{"compound": "orthorhombic lanthanum tantalate", "system": "C_O defect (site 1 of 4), x_C = 12.5%", "method": "DFT-HSE06", "remark": "doubtful", "maximum atom-resolved spin moment [μB]": 1.108}
{"compound": "triclinic K₂MnHgCl₆", "space_group": "P1̄", "method": "GAM", "remark": "not the ground state", "maximum atom-resolved spin moment [μB]": 4.534}
{"compound": "GdVO4", "system": "(100) film, about 7 Å thick, with Se for the outermost O", "method": "DFT-r2SCAN", "maximum atom-resolved spin moment [μB]": 6.922}
{"compound": "trigonal ordered WVS₂.₅Se₁.₅", "space_group": "P3m1", "method": "HSE06+D3(BJ)", "maximum atom-resolved spin moment [μB]": 1.148}
{"compound": "hexagonal cesium vanadium trichloride", "space_group": "P6₃/mmc", "system": "(112̄0) facet, 10.8 Å thick film", "method": "DFT-r2SCAN", "remark": "not the ground state", "maximum atom-resolved spin moment [μB]": 2.617}
{"compound": "rocksalt calcium oxide", "system": "Re_Ca defect, 1-in-16 replacement", "method": "DFT-PBEsol", "remark": "doubtful: differences from other cells or methods may come from unequal k-meshes, smearings or other settings", "maximum atom-resolved spin moment [μB]": 0.661}
{"compound": "tetragonal MoPO₅", "space_group": "P4/n", "method": "DFT-r2SCAN", "maximum atom-resolved spin moment [μB]": 0.872}
{"compound": "β-nickel oxalate", "method": "DFT-r2SCAN", "remark": "not the ground state", "maximum atom-resolved spin moment [μB]": 1.710}
{"compound": "trigonal KAgReCl₆", "space_group": "P312", "method": "r2SCANh", "maximum atom-resolved spin moment [μB]": 2.567}
{"compound": "BaCoAuP", "space_group": "P4/nmm", "system": "(100) surface, 5.7 Å film", "method": "BEEF-vdW", "maximum atom-resolved spin moment [μB]": 0.000}
{"compound": "monoclinic Mn₄SnO₈", "space_group": "C2/m", "method": "DFT-PBEsol", "remark": "not the ground state", "maximum atom-resolved spin moment [μB]": 3.397}
{"compound": "Mn2TiSe4", "space_group": "Cm", "system": "(010) surface, 7.0 Å film", "method": "DFT-HSE06", "maximum atom-resolved spin moment [μB]": 4.599}
{"compound": "tetragonal MnFe₂ZnN", "space_group": "P4/mmm", "method": "DFT-HSE06", "maximum atom-resolved spin moment [μB]": 3.411}
{"compound": "orthorhombic TlCrO₂Cl₂", "space_group": "Pmm2", "method": "BEEF-vdW", "maximum atom-resolved spin moment [μB]": 2.847}
{"compound": "orthorhombic Li₂MgI₄", "space_group": "Cmmm", "system": "I_Mg (q = 0) defect, supercell of 42 atoms", "method": "DFT-r2SCAN", "remark": "doubtful", "maximum atom-resolved spin moment [μB]": 1.160}
{"compound": "defect antifluorite Li₆CoO₄", "method": "r2SCAN+rVV10", "maximum atom-resolved spin moment [μB]": 2.473}